Simulation summary

According to DD-PBE0 on HSE06 geometries, gallium substituting for aluminum complexed with a missing nitrogen atom (Ga(Al)–v(N)) in w-aluminum nitride (charge -2, spin 1/2, about Cs symmetry, nucleus: Al with 4 N at 1.88 to 1.91 Å, 3.32 Å from the atom with the most spin, mean of 2 alike) has a quadrupole coupling eQVzz/h of ²⁷Al of -3.08 MHz and a net spin on the atom (in its Voronoi cell) of 0.006 electrons.